First-principles data

PBEsol on HSE06 geometries run on θ-Al2O3, Ga–H defect pair (Ga_Al–H_i), charge 0, spin 1/2, on the Al site with 4 O at a mean 1.77 Å, about C1 symmetry, nucleus: O with 1 Ga at 1.89 Å and 3 Al at 1.93 to 1.98 Å, 2.28 Å from the atom with the most spin (remark: this charge is never the stable one) finished: isotropic ¹⁷O hyperfine constant A_iso = -34.9 MHz, anisotropic ¹⁷O hyperfine coupling constant b (A∥ = a + 2b) = -6.76 MHz, ¹⁷O quadrupole coupling constant = -2.27 MHz, integrated spin magnetization in the atom's Voronoi volume = 0.041 electrons
PBEsol on HSE06 geometries run on baddeleyite (ZrO2), substitutional Mn impurity at the Zr site (Mn_Zr), charge -2, spin 5/2, about C1 symmetry, nucleus: O with 2 Zr at 1.98 to 2.07 Å and 1 Mn at 2.12 Å, 2.12 Å from the atom with the most spin finished: isotropic ¹⁷O hyperfine constant A_iso = -7.75 MHz, anisotropic ¹⁷O hyperfine coupling constant b (A∥ = a + 2b) = -0.97 MHz, ¹⁷O quadrupole coupling constant = -0.96 MHz, integrated spin magnetization in the atom's Voronoi volume = 0.059 electrons
PBEsol on HSE06 geometries run on baddeleyite-type HfO2, substitutional Hg impurity at the Hf site (Hg_Hf), charge -3, spin 1/2, about C1 symmetry, nucleus: O with 3 Hf at 2.07 to 2.16 Å, 2.64 Å from the atom with the most spin (remark: this charge is never the stable one) finished: isotropic ¹⁷O hyperfine constant A_iso = -39.2 MHz, anisotropic ¹⁷O hyperfine coupling constant b (A∥ = a + 2b) = -4.24 MHz, ¹⁷O quadrupole coupling constant = 0.35 MHz, integrated spin magnetization in the atom's Voronoi volume = 0.046 electrons
HSE06 run on low quartz (SiO2), substitutional Bi impurity at the Si site (Bi_Si), charge 0, spin 1/2, about C1 symmetry, nucleus: O with 1 Si at 1.62 Å and 1 Bi at 2.07 Å, 3.94 Å from the atom with the most spin finished: isotropic ¹⁷O hyperfine constant A_iso = -85.3 MHz, anisotropic ¹⁷O hyperfine coupling constant b (A∥ = a + 2b) = -42.9 MHz, ¹⁷O quadrupole coupling constant = -5.88 MHz, quadrupolar asymmetry parameter η_Q = 0.79, integrated spin magnetization in the atom's Voronoi volume = 0.246 electrons, PAW-sphere s spin population of the atom = 0.012 electrons
PBEsol on HSE06 geometries run on rutile TiO2 (space group P42/mnm), substitutional Tc impurity at the Ti site (Tc_Ti), charge +1, spin 1, about C2 symmetry, nucleus: O with 2 Ti at 1.95 to 1.96 Å and 1 Tc at 1.99 Å, 1.99 Å from the atom with the most spin, mean of 2 alike finished: isotropic ¹⁷O hyperfine constant A_iso = 0.42 MHz, anisotropic ¹⁷O hyperfine coupling constant b (A∥ = a + 2b) = 3.46 MHz, integrated spin magnetization in the atom's Voronoi volume = 0.095 electrons
HSE06 run on monoclinic Ga2O3, Ca–Sn defect pair (Ca_Ga–Sn_Ga), charge +1, spin 1/2, on the Ga site with 6 O at a mean 2.00 Å and the Ga site with 6 O at a mean 2.00 Å, about C1 symmetry, nucleus: O with 3 Ga at 1.84 to 1.97 Å, 2.78 Å from the atom with the most spin finished: isotropic ¹⁷O hyperfine constant A_iso = -14.4 MHz, anisotropic ¹⁷O hyperfine coupling constant b (A∥ = a + 2b) = -12.0 MHz, ¹⁷O quadrupole coupling constant = 4.14 MHz, quadrupolar asymmetry parameter η_Q = 0.52, integrated spin magnetization in the atom's Voronoi volume = 0.067 electrons, PAW-sphere s spin population of the atom = 0.002 electrons
PBEsol on HSE06 geometries run on MgO, substitutional Os impurity at the Mg site (Os_Mg), charge -1, spin 1/2, about D4h symmetry, nucleus: O with 5 Mg at 1.90 to 2.07 Å and 1 Os at 2.43 Å, 2.43 Å from the atom with the most spin, mean of 2 alike finished: isotropic ¹⁷O hyperfine constant A_iso = -153 MHz, anisotropic ¹⁷O hyperfine coupling constant b (A∥ = a + 2b) = -15.5 MHz, ¹⁷O quadrupole coupling constant = -1.21 MHz, integrated spin magnetization in the atom's Voronoi volume = 0.118 electrons
PBEsol on HSE06 geometries run on hexagonal La2O3 (space group P-3m1), substitutional Ni impurity at the La site (Ni_La), charge -1, spin 1, about C3v symmetry, nucleus: O with 5 La at 2.41 to 2.81 Å, 3.56 Å from the atom with the most spin, mean of 3 alike finished: isotropic ¹⁷O hyperfine constant A_iso = -0.50 MHz, anisotropic ¹⁷O hyperfine coupling constant b (A∥ = a + 2b) = -0.67 MHz, ¹⁷O quadrupole coupling constant = 1.27 MHz, integrated spin magnetization in the atom's Voronoi volume = 0.006 electrons